Within LDA, a sheet of monoclinic Sn3GeO4 (P21, monoclinic) (1-layer-thick film) (remark: doubtful) is found to have an IP of 5.33 eV.
Within PBE, an α-cristobalite GeO2(001) slab (9.1 Å thick layer) is found to have an electron affinity χ of 6.01 eV.
Within PBEsol, a Cs substitutional on Ba in cubic barium calcium osmium oxide (Ba2CaOsO6) (Fm-3m, cubic) (1/8 substitution) (remark: not the ground state) is found to have a cell spin magnetic moment of 5.247 Bohr magnetons and a largest atomic spin magnetic moment of 0.816 Bohr magnetons.
monoclinic Sn2SiGe7C10 (C2, monoclinic) was studied in r²SCAN, where its V/N equals 12.5 A^3/atom.